Calculated properties

Formula; Case; Functional; Remark; Result
dried amorphous SiO2, with strained, exposed Si and 1.4 free OH per nm²; "C atom (in C5H13AlO; bonded to 3 H and C; one of 2 alike) of reacted AlMe2(OiPr) (inserted into a surface Si-O bond), coverage 0.69 per nm²"; r²SCAN+rVV10; "one small patch, and a learned potential made the glass; the surface is metastable, as it has a lower form; other products may be lower"; "bond length C-H 1.09 Å; bond length C-C 1.51 Å; height above the adsorbate-free surface's top heavy atom 1.8 Å"
uncovered (110) face of tungsten; C atom (bonded to H and 2 N) of intact adsorbed 1,2,4-triazole, coverage = 0.88/nm2; r²SCAN+rVV10; -; "bond length C-H 1.08 Å; shortest bond length C-N 1.37 Å; longest bond length C-N 1.39 Å; height above the adsorbate-free surface's top heavy atom 2.2 Å"
uncovered (110) face of molybdenum; "C atom (in C4H10Ga; bonded to 3 H and C; C-C 1.53 Å) of reacted GaEt3 (split into C4H10Ga (on Mo) and C2H5 (on Mo)), coverage = 0.89/nm2"; r²SCAN+rVV10; other products may be lower; "bond length C-H 1.09 Å; height above the adsorbate-free surface's top heavy atom 4.2 Å"
hydroxylated m-HfO2(-111) slab with 2.3 singly coordinated and 2.3 bridge-bonded OH groups per nm² of surface; "C atom (in C7H11HfN; bonded to H, 2 C and Hf; one of 5 alike) of the adsorbed product of the step O-H* + O-Hf(C5H5)(NMe2)2* → (O)2Hf(C5H5)(NMe2)* + HNMe2 (earlier: HfCp(NMe2)3 binds at O-H and loses NMe2 as HNMe2), coverage = 0.76/nm2"; r²SCAN+rVV10; the product may have lower forms; "bond length C-H 1.08 Å; shortest bond length C-C 1.41 Å; longest bond length C-C 1.42 Å; bond length C-Hf 2.56 Å; height above the adsorbate-free surface's top heavy atom 1.9 Å"
Si0.5Ge0.5(100) surface with OH bound to the Si atom and H to the Ge atom of each dimer, on alternating sides of the row; "C atom (in CH3; bonded to 3 H, and to Si of the surface) of reacted InMe3 (split into C2H6In (on Ge and O) and CH3 (on Si)), coverage = 0.82/nm2"; r²SCAN+rVV10; "one random arrangement of the alloy; other products may be lower"; "bond length C-H 1.09 Å; bond length C-Si (to the surface) 1.86 Å; height above the adsorbate-free surface's top heavy atom 0.1 Å"
gaseous N,N'-diisopropyl-N'',N''-dimethylguanidine (Hguan); "C atom (bonded to 3 H and C; C-C 1.52 Å; one of 2 alike), free gas-phase molecule"; r²SCAN+rVV10; -; bond length C-H 1.09 Å
amorphous Al2O3 with 7.2 OH per nm²; "C atom (in C3H7Cl2Si; bonded to 2 H, C and Si) of reacted Si(nPr)Cl3 (split into C3H7Cl2Si (on O) and Cl (with no bond to the surface)), coverage 0.90 per nm²"; r²SCAN+rVV10; "one small patch, and a learned potential made the glass; the surface is metastable, as it has a lower form; other products may be lower"; "bond length C-H 1.10 Å; bond length C-C 1.54 Å; bond length C-Si 1.84 Å; height above the adsorbate-free surface's top heavy atom 2.4 Å"
AlN(10-10) slab with each top Al terminated by a single NH2 and each top N by a single H; "C atom (in C9H24HfN3; bonded to 2 H, N and C; one of 3 alike) of the adsorbed product of the step N-H* + Hf(NEtMe)4 → N-Hf(NEtMe)3* + HNEtMe, coverage = 1.08/nm2"; r²SCAN+rVV10; the product may have lower forms; "bond length C-H 1.10 Å; bond length C-N 1.46 Å; bond length C-C 1.53 Å; height above the adsorbate-free surface's top heavy atom 1.7 Å"